DFT results

* Tl2HfO3 (P21/m): r2SCAN+rVV10 electron effective mass mn* (density of states) 0.77 m₀, effective conduction band density of states (300 K) 1.7e+19 cm⁻³, energy of the next conduction band above the lowest one 0.00 eV, effective mass (holes) 1.0 m₀, m*_DOS,h 3.1 m₀, effective density of states in the valence band at 300 K 1.4e+20 cm⁻³
* Ti5NbIn4 (P4/mmm): r2SCAN electron occupation of the 3d subshell per titanium atom 2.9, mean energy of the filled titanium 3d states measured from the Fermi level -1.26 eV, electron occupation of the 4d subshell per niobium atom 4.4, mean energy of the filled niobium 4d states measured from the Fermi level -1.26 eV, electron occupation of the 5s subshell per indium atom 1.1, mean energy of the filled indium 5s states measured from the Fermi level -6.22 eV
* Rb2Bi2(SeO3)3F2 (Cm): r2SCAN electron effective mass mn* (density of states) 0.62 m₀, effective conduction band density of states (300 K) 1.2e+19 cm⁻³, energy of the next conduction band above the lowest one 0.37 eV, effective mass (holes) 3.4 m₀, m*_DOS,h 4.4 m₀, effective density of states in the valence band at 300 K 2.3e+20 cm⁻³
* PtAuSb (C2/m): r2SCAN maximum ρλ over the transport axes 15.1 ×10⁻¹⁶ Ω m²
* Rb3Ag2CrF9 (P-3m1): r2SCAN+U average partial charge on rubidium by Bader partitioning 0.91 e, average partial charge on silver by Bader partitioning 1.03 e, average partial charge on chromium by Bader partitioning 2.03 e, average partial charge on fluorine by Bader partitioning -0.76 e
* Cs4Fe2O5 (C2/c): r2SCAN+U hole effective mass at 8° from the a* axis 11 m₀, effective hole mass along a direction tilted 8° from the c axis 14 m₀, effective mass of holes in the b direction 25 m₀
* BaLa2O4 (C2/c): HSE06 calculated energy band gap 4.75 eV
* Ca3Pd2Cu (Pnma): r2SCAN Vzz(Cu) 5.70 ×10²¹ V/m², asymmetry parameter η of the Cu EFG tensor 0.12, absolute value of eQV_zz/h at the copper nucleus 30.3 MHz, highest zero-field quadrupole resonance frequency of the Cu nuclei 15.2 MHz